Calculations on the W-vacancy pair (W_{Hf}–V_{Hf}) in HfO4Zr in Pc, No. 7 (alloy in an ordered configuration) with HSE06 (remark: the host may rearrange around W_Hf–v_Hf(+1); W_Hf–v_Hf can rearrange into a lower defect; a level of W_Hf–v_Hf may be missing; shallow levels aren't counted) yield a highest stable q of 1 e. With r2SCAN+rVV10 with HSE06 band edges, we obtain for Hf on Zr's site in ZrS2 in P63mc (in the growth that favours it most) a formation energy (charge 0, Fermi level at VBM) of 0.00 eV. Calculations on a Mg antisite on the Hg site (Mg_{Hg}) in HgMgO2 in R-3m, No. 166 (assuming phase equilibrium with the bulk decomposition products) with r2SCAN with HSE06 band edges yield a formation energy (charge +1, Fermi level at VBM) of 2.72 eV, a formation energy (charge 0, Fermi level at VBM) of 2.82 eV, a formation energy (charge -1, Fermi level at VBM) of 6.17 eV and a formation energy (charge -2, Fermi level at VBM) of 9.95 eV. Calculations on the neutral Y vacancy (V_{Y}) in Er2Sc3Tb6Y in C2/m, No. 12 (Y-rich) with r2SCAN (remark: Another defect let the crystal relax to a form that is 16 meV per atom lower, so the crystal is unstable at 0 K, and these numbers are for the undistorted form) yield a ΔEf without atomic relaxation of 1.70 eV and a change in the non-4f part of the net moment of -0.7 μB. Calculations on the (100) face of NiO8P2Sr2 in P2_1/c, No. 14 (half a layer of Sr2O2 termination above PO) with r2SCAN+U yield a sphere-integrated magnetic moment of the topmost nickel atoms of 1.67 μB. Calculations on rhodium dissolved at low concentration in orthorhombic Cu2GeSe3 in Imm2, No. 44 with r2SCAN (remark: it replaces Ge) yield a solution enthalpy at the solid solubility limit of 1.83 eV and a solute misfit volume of -6.9 Å³ per solute atom. With r2SCAN with HSE06 band edges, we obtain for a Mg antisite on the Te site (Mg_{Te}) in MgO5Te2 in Pbcn, No. 60 (in the growth environment that most promotes this defect) (remark: further charges may be stable) a formation energy (charge -1, Fermi level at VBM) of 3.39 eV and a formation energy (charge -2, Fermi level at VBM) of 4.86 eV. Calculations on the S-Li pair (S_{O}–Li_{i}) in m-HfO2 with HSE06 (remark: some electrons of S_O–Li_i(-1) may be the host's own; some electrons of Li_i(-1) may be the host's own; a level of S_O–Li_i may be missing) yield an association energy (Fermi level at the conduction band minimum, isolated defects minus complex) of 0.31 eV.